Simulation summary

Task: estimate the r2SCAN+U result for monoclinic Mg2CoWO6 [P21/c].
Answer: average Bader volume of Mg 4.9 Å³, average Bader volume of Co 9.2 Å³, average Bader volume of W 8.4 Å³ and average Bader volume of O 12.6 Å³

Task: estimate the r²SCAN result for 193Ir Mössbauer spectroscopy of monoclinic Ba2Sr8Ir [C2/m].
Answer: Ir isomer shift δ (vs. Ir metal) 3.16 mm/s

Task: estimate the r²SCAN result for tetragonal Ir2VSi [P4/mmm].
Answer: Ir 5d contribution to N(EF) in states per eV per Ir atom 0.19, V 3d contribution to N(EF) in states per eV per V atom 0.87 and Si 3p contribution to N(EF) in states per eV per Si atom 0.063

Q: What does r²SCAN give for TlCr5Se8 [C2/m]?
A: The energy above the ground-state hull is 0.0 meV/atom, the atomization energy per atom is 3.66 eV/atom, the calculated density is 5.98 g/cm³ and the formation energy with SOC is -0.812 eV/atom.

Task: estimate the r²SCAN result for TbDyAg2S4 [Cmm2].
Answer: shortest Ag–S bond length 2.60 angstrom, shortest Dy–S bond length 2.75 angstrom and shortest Tb–S bond length 2.76 angstrom

Task: estimate the r²SCAN result for orthorhombic Sc3RhSi3 [Pnma].
Answer: μ0M 0.024 T and spin polarization of the density of states at the Fermi level 18 %

Q: What does r2SCAN+U give for monoclinic Ca2CeMoO6 [P21/c]?
A: The shortest Mo–O bond length is 2.02 angstrom, the shortest Ce–O bond length is 2.18 angstrom and the shortest Ca–O bond length is 2.34 angstrom.

Task: estimate the r²SCAN result for rhombohedral Au2GaAl [R3m].
Answer: mean atomic volume 18 Å³/atom